GaTaO4 [Pna21], (100) surface, 8.4 Å film / TM (remark: doubtful: it includes the strain energy of another functional's geometry) / surface energy σ 1.2 J m⁻²
tetragonal rubidium manganese phosphide (RbMnP) [P4/nmm], (1 0 0) surface, 13.4 Å film / MACE-MPA-0 (machine-learned potential) / surface energy σ 0.5 J m⁻²
monoclinic intermetallic TaTiCo$_{4}$Al$_{10}$ [C2/m] / PBEsol / volume per atom 14 Å3/atom
rhombohedral Al$_{5}$P$_{2}$As$_{2}$Sb [R3m], (11$\bar{2}$0) surface, 6.0 Å film / LDA (remark: doubtful: it includes the strain energy of another functional's geometry) / surface energy σ 0.9 J m⁻²
tetragonal SrAgTeF [P4/nmm], (1 0 0) surface, 8.6 Å film / PBEsol / surface energy σ 0.5 J m⁻²
MnNi2Zn [Fm-3m], neutral Ni-on-Mn antisite, 32-atom cell, from the pure elements / PET-OMat-S (machine-learned potential) / defect formation enthalpy ΔH$_{f}$ 0.4 eV
monoclinic BiSO$_{3}$F [P2$_{1}$/m] / PBEsol (remark: without LO-TO splitting) / highest optical phonon frequency at Γ 948 cm⁻¹
rhombohedral intermetallic Sc$_{4}$RhPd$_{2}$Ga [R$\bar{3}$m], silver on the palladium site ($\mathrm{Ag_{Pd}}$), 1 in 8 / SOGGA (remark: doubtful: it includes the strain energy of another functional's geometry) / substitution energy E$_{sub}$ 1.1 eV